First-principles data

compound, symmetry, case, theory, remark, result
Mn2RhIn, F-43m, on the lattice of Mn2CoIn, HSE06, without LO-TO splitting, maximum zone-center phonon frequency (no LO-TO splitting) 214 cm^-1
rhombohedral NaNiCl3, "R-3, #148", -, PBEsol+DMFT, -, long-time d-shell moment in the paramagnet (maximum over sites) 1.889 μB; maximum equal-time d-shell moment 1.919 μB
HgMg3Te2Se2, Amm2, -, r2SCAN, -, formation energy per atom -1.0 eV atom⁻¹
hexagonal AuIn, "P6_3/mmc, #194", -, LDA (VWN), -, density of states N(E) averaged over approximately EF ± 0.2 eV 0.431 states/eV per atom; Fermi velocity averaged over the Fermi surface 10.06 10⁵ m/s